Calculated properties

At the transition-state theory on optB88-vdW//r2SCAN+rVV10 (no better than guessing on published processes) level, the initial uptake of (ethylcyclopentadienyl)(pyrrolyl)ruthenium with no inhibitor on pair of bare Ru(0001) and, as its reference, amorphous HfO2 with 6.7 OH/nm² (precursor partial pressure 10 Pa) (remark: r2SCAN+rVV10 missed its lab check on sticking probabilities; first steps on ideal surfaces, not a film's selectivity; one patch of a glass that a learned potential made; the limits are for a further step that takes 1 s or no time; this approach missed its lab check on selectivity; uptake on HfO2 may be too high; uptake on Ru(0001) may be too high) shows a minimum log10 ratio of the uptake rate on Ru(0001) to that on HfO2 at 250 °C of 0.0, a minimum log10 ratio of the uptake rate on Ru(0001) to that on HfO2 at 350 °C of 0.0, an upper limit of log10(R_Ru(0001)/R_HfO2) for uptake at 250 °C of 4.4 and an upper limit of log10(R_Ru(0001)/R_HfO2) for uptake at 350 °C of 4.1.

According to LC-ωPBE-D3(BJ)/SMD//B3LYP-D4, the aqueous-phase reaction between H2O2 and Si(OH)3(SiH2OH) forming H2O and Si(OH)3(OSiH2OH) (non-ionized species at 1 mol·L⁻¹ in pure water, solvent not modeled explicitly) (remark: checked against only a few measurements) has a reaction Gibbs energy ΔrG at 25 °C of -570.2 kJ/mol.

At the B3LYP-D4/C-PCM level, the transition state in the aqueous cleavage of the Al-O bond of AlF2(H2O)-OAl(OH)2(H2O) (a cluster model of Al2O3) by water (3 further explicit waters, in pure water, hydrolysis; at this point: Al-O breaks) shows an interatomic distance r(Al-O) for the bond to the departing group of 2.815 angstrom and a magnitude of the unstable-mode frequency of 99 1/cm.

According to non-spin-polarized r2SCAN+rVV10//rev-vdW-DF2 in VASP, the reaction CHCCHCCH* → CHCCH* + CHC* on Mo(110) (remark: the same calculation in rev-vdW-DF2 missed its lab check; these minima needn't be the lowest) has an activation barrier of the forward step, referenced to the local minimum just before the saddle point of 0.918 eV and a reverse activation barrier from the local minimum immediately after the transition state of 0.074 eV.